{"compound": "Y8C3Se4S", "space_group": "R-3m", "method": "r2SCAN meta-GGA", "⟨q_Bader⟩(Y) [e]": 1.81, "⟨q_Bader⟩(C) [e]": -2.34, "⟨q_Bader⟩(Se) [e]": -1.46, "⟨q_Bader⟩(S) [e]": -1.61}
{"compound": "KV4O10", "space_group": "Cm", "method": "r²SCAN+U", "closest V–O contact distance [Å]": 1.58, "closest K–O contact distance [Å]": 2.74}
{"compound": "CrNbO4", "space_group": "Pbcn", "method": "r²SCAN+U", "Cr 3d orbital occupancy per atom": 4.0, "barycentre of the filled part of the Cr 3d band referenced to the valence band edge Ev [eV]": -2.46, "Nb 4d orbital occupancy per atom": 2.5, "barycentre of the filled part of the Nb 4d band referenced to the valence band edge Ev [eV]": -5.02, "O 2p orbital occupancy per atom": 4.9, "barycentre of the filled part of the O 2p band referenced to the valence band edge Ev [eV]": -3.71}
{"compound": "Cs3SrCr2Br9", "space_group": "P-3m1", "method": "r²SCAN+U+rVV10", "μ_0M_s [T]": 0.19, "spin polarization of the density of states at the Fermi level [%]": 100}
{"compound": "RhZnGa4", "space_group": "I4/mcm", "method": "r2SCAN meta-GGA", "Ga NQCC (absolute value) [MHz]": 19.3, "highest nuclear quadrupole resonance frequency of gallium [MHz]": 10.6}
{"compound": "AgGaSn", "space_group": "Cm", "method": "r2SCAN meta-GGA", "ωp [eV]": 7.20, "Fermi-surface rms average of vF [×10⁵ m/s]": 11.2, "λ × ρ0 [×10⁻¹⁶ Ω m²]": 11.3, "minimum plasma energy ħω_p [eV]": 6.24, "ħω_p (max) [eV]": 7.93, "resistivity scaling figure of merit ρλ for the best axis [×10⁻¹⁶ Ω m²]": 9.98}
{"compound": "ZrSiAs", "space_group": "P4/nmm", "method": "r2SCAN meta-GGA", "abs. cross section per particle volume (small sphere in water, 400–700 nm) [μm²/μm³]": 9.7, "abs. cross section per particle volume (small sphere in water, 700–1350 nm) [μm²/μm³]": 7.1}
{"compound": "ordered Hf0.25Zr0.75Pd", "space_group": "Pm", "method": "r2SCAN meta-GGA", "ρλ along the worst axis [×10⁻¹⁶ Ω m²]": 21.0}
{"compound": "Na2YbNb2O7", "space_group": "Imm2", "method": "r2SCAN meta-GGA", "calculated band-gap energy [eV]": 0.00}
{"compound": "Ag2CdSnSe4", "space_group": "Pm", "method": "r²SCAN+rVV10", "D(EF) [per eV per atom]": 0.047}
{"compound": "ordered LaIn0.5Al2.5", "space_group": "Amm2", "method": "r2SCAN meta-GGA", "In 5p orbital occupancy per atom": 2.0, "centroid of the occupied In 5p PDOS (EF = 0) [eV]": -2.89, "Al 3p orbital occupancy per atom": 2.0, "centroid of the occupied Al 3p PDOS (EF = 0) [eV]": -2.84}
{"compound": "TaNbZn", "space_group": "Cmme", "method": "r2SCAN meta-GGA", "reflectivity at 450 nm [%]": 52, "reflectivity at 550 nm [%]": 59, "reflectivity at 633 nm [%]": 62, "reflectivity at 650 nm [%]": 62}
{"compound": "Tl3Zn2VF9", "space_group": "P-3m1", "method": "r²SCAN+U", "⟨q_Bader⟩(Tl) [e]": 0.88, "⟨q_Bader⟩(Zn) [e]": 1.52, "⟨q_Bader⟩(V) [e]": 1.62, "⟨q_Bader⟩(F) [e]": -0.81}
{"compound": "La6Bi2ON", "space_group": "Fm-3m", "method": "r²SCAN+rVV10", "reflectivity at 450 nm [%]": 35, "reflectivity at 550 nm [%]": 32, "reflectivity at 633 nm [%]": 38, "reflectivity at 650 nm [%]": 40}
{"compound": "PdPt2Bi4", "space_group": "C2/m", "method": "r²SCAN+rVV10", "bare intraband plasma frequency ħω_p [eV]": 5.36, "minimum unscreened plasma energy over polarizations [eV]": 4.24, "energy of the lowest plasmon mode [eV]": 15.41, "localised surface plasmon Q factor (−ε1/ε2) for 633 nm light": 0.64, "solar-weighted absorptance of an optically thick sample [%]": 30, "luminous transmittance of a 10 nm thick film [%]": 24}
{"compound": "PbSnTe2", "space_group": "P4/mmm", "method": "r²SCAN+SOC", "SOC-corrected r2SCAN band gap [eV]": 0.00}